DFT results

[r2SCAN] InGaZnO4 (amorphous, low density, 5.53 g/cm³), In atom (neighbours O at 2.13, 2.17 and 2.17 Å; H at 2.04 Å; nearest metal Ga at 3.35 Å; 2.04 Å from the defect) with the most spin in its sphere at an O vacancy holding one H (charge 0; as H on metal; the missing O was bonded to 4 In; nearest metals In at 2.2 Å, In at 2.3 Å, In at 2.6 Å, In at 2.7 Å and Ga at 3.6 Å) (remark: not checked against measurements; a learned potential made the glass; this method's Ga and In couplings were 30 to 70% too small in two measured radicals; the isotropic part lacks core polarization; this form is never the stable one in HSE06): isotropic hyperfine interaction with the indium-115 nucleus = 6377 MHz, ¹¹⁵In A-tensor principal value (smallest by absolute value) = 6301 MHz, principal hyperfine parameter A_ii of ¹¹⁵In (second largest in magnitude) = 6306 MHz, largest-magnitude eigenvalue of the In-115 hyperfine matrix = 6524 MHz